First-principles data

Formula	Symmetry	System	Theory	Average volume per atom [Å3/atom]
TaWCo6	P-6m2	-1% biaxial strain in the (10-10) plane	EAM (force field)	12.3